First-principles data

1. Pd3Pb2Te2 in Pmmn, neutral B interstitial, 28-atom cell: vdW-DF2 electronic DOS in a window of about ±0.4 eV centered on the Fermi energy 0.337 states/eV per atom
2. CoPdGe4 in R-3m: HSE06 electronic DOS in a window of about ±0.4 eV centered on the Fermi energy 0.256 states/eV per atom
3. RhNiAuIn in F4̄3m, #216: r2SCAN electronic DOS in a window of about ±0.4 eV centered on the Fermi energy 0.600 states/eV per atom
4. SrLaGa2 in P-1, Cd substituting for Ga (8-fold site), 1 in 16: AM05 electronic DOS in a window of about ±0.4 eV centered on the Fermi energy 0.878 states/eV per atom
5. Sr2Au4ZnSi3 in C222, Sn substituting for Si (5-fold site), 1 in 9: vdW-DF electronic DOS in a window of about ±0.4 eV centered on the Fermi energy 0.384 states/eV per atom
6. Ca₂Pt₃CuGa₄ in P4̄m2, #115, neutral vacancy on the Ga sublattice (site 1 of 3), periodic cell with 30 atoms: r2SCAN+D3(BJ) electronic DOS in a window of about ±0.4 eV centered on the Fermi energy 0.442 states/eV per atom
7. Ti₃W in Cmcm, #63, neutral vacancy on the Ti sublattice (14-fold site), periodic cell with 32 atoms: HSE06 electronic DOS in a window of about ±0.4 eV centered on the Fermi energy 0.945 states/eV per atom
8. MnPd₂Au in P4/mmm, #123, neutral vacancy on the Pd sublattice, periodic cell with 32 atoms: r2SCAN electronic DOS in a window of about ±0.4 eV centered on the Fermi energy 0.373 states/eV per atom, spin polarisation near the Fermi level -7.17 %, total spin moment m_s of the cell 36.47 Bohr magnetons, maximum spin magnetic moment on a single atom 4.342 Bohr magnetons
9. Ta7Mo in R-3m, neutral Ta-on-Mo antisite, 32-atom cell: HSE06 electronic DOS in a window of about ±0.4 eV centered on the Fermi energy 0.926 states/eV per atom
10. Sc4SiAsS2 in P2/m, Zn substituting for Si, 1 in 4: PBEsol electronic DOS in a window of about ±0.4 eV centered on the Fermi energy 0.359 states/eV per atom
11. A15 Nb3Si in Pm-3n, Sn substituting for Si, 1 in 8: PBEsol electronic DOS in a window of about ±0.4 eV centered on the Fermi energy 1.058 states/eV per atom
12. La₄BiAs₂Se in P2/m, #10, neutral vacancy on the As sublattice (site 1 of 2), periodic cell with 32 atoms: r2SCAN+D3(BJ) electronic DOS in a window of about ±0.4 eV centered on the Fermi energy 0.408 states/eV per atom
13. MgRuAs in Pnma, #62, neutral vacancy on the As sublattice, periodic cell with 24 atoms: r2SCAN electronic DOS in a window of about ±0.4 eV centered on the Fermi energy 0.438 states/eV per atom
14. Li₈TaO₆ in R3̄, #148, S dopant on an O site, with 16.7% sulfur: r2SCAN electronic DOS in a window of about ±0.4 eV centered on the Fermi energy 0.249 states/eV per atom
15. Ti₂In₃ in P4/m, #83: r2SCAN electronic DOS in a window of about ±0.4 eV centered on the Fermi energy 0.602 states/eV per atom
16. HfZrCGe in P-6m2, neutral Zr-on-Ge antisite (next to 6 Hf), 32-atom cell: HSE06 electronic DOS in a window of about ±0.4 eV centered on the Fermi energy 0.351 states/eV per atom